Formula, Space group, Theory, ΔEf [eV/atom]
LaYInGa, P4mm, r2SCAN, -0.6